Computed values

* HfSeTe (space group P3m1, #156), neutral vacancy on the Hf sublattice, 27-atom cell: PBE+D3(BJ) near-Fermi-level density of states (DOS, window half-width ≈ 0.4 eV) 0.323 states/eV per atom
* LiCdC12 (space group P6/mmm), In substituting for Cd, 1 in 4: GFN1-xTB (tight binding) near-Fermi-level density of states (DOS, window half-width ≈ 0.4 eV) 0.140 states/eV per atom
* Ge2SiC (space group P-4m2): GFN1-xTB (tight binding) near-Fermi-level density of states (DOS, window half-width ≈ 0.4 eV) 0.127 states/eV per atom
* TaHfSi (space group Fmmm, #69): vdW-DF-C09 near-Fermi-level density of states (DOS, window half-width ≈ 0.4 eV) 0.529 states/eV per atom
* SrLiFeO3 (space group P2/m), F substituting for O (site 4 of 4), 8.33% F: PBEsol near-Fermi-level density of states (DOS, window half-width ≈ 0.4 eV) 0.298 states/eV per atom, spin polarization near the Fermi level -92.08 %, M_tot per cell 11 μB, maximum spin magnetic moment on a single atom 2.408 μB
* Al2Ni (space group I4/mmm, #139), Ga dopant on an Al site, 1 in 18: PBEsol near-Fermi-level density of states (DOS, window half-width ≈ 0.4 eV) 0.281 states/eV per atom
* NiCuAl (space group P3m1), neutral Al-on-Ni antisite, 27-atom cell: PBEsol near-Fermi-level density of states (DOS, window half-width ≈ 0.4 eV) 0.535 states/eV per atom
* ordered Hf0.2Zr0.4Ti0.4N (space group C2/m, #12), neutral vacancy on the Ti sublattice, 30-atom cell: r2SCAN near-Fermi-level density of states (DOS, window half-width ≈ 0.4 eV) 0.253 states/eV per atom